1. monoclinic Ni<sub>3</sub>Pd<sub>2</sub> (C2/m), (001) facet, thickness t = 10.9 Å: PBE magnetic moment per atom 0.58 Bohr magnetons per atom
2. trigonal NiPdCo (P3m1), (11-20) facet, thickness t = 5.2 Å: PBEsol magnetic moment per atom 0.98 Bohr magnetons per atom
3. monoclinic MoFeSi<sub>2</sub> (P2<sub>1</sub>), (001) facet, thickness t = 14.0 Å: PBEsol magnetic moment per atom 0.25 Bohr magnetons per atom
4. orthorhombic AlVLi<sub>2</sub>O<sub>4</sub> (Pmmn), (100) facet, thickness t = 6.1 Å: r2SCAN+D3(BJ)-ATM magnetic moment per atom 0.25 Bohr magnetons per atom
5. FeVO4 (Cmcm): PBE (remark: not the ground state) magnetic moment per atom 0.83 Bohr magnetons per atom
6. aluminium (Al), (0001) thin film, thickness of about 12 Å, with substitution of the outermost Al by Fe: WC magnetic moment per atom 1.00 Bohr magnetons per atom
7. NiPt, (100) film, about 9 Å thick ({111} on the underlying cubic axes), with Cu for the outermost Pt: PBE magnetic moment per atom 0.41 Bohr magnetons per atom
8. cubic cobalt diselenide (Pa-3), (001) facet, thickness t = 5.8 Å: PBEsol magnetic moment per atom 0.33 Bohr magnetons per atom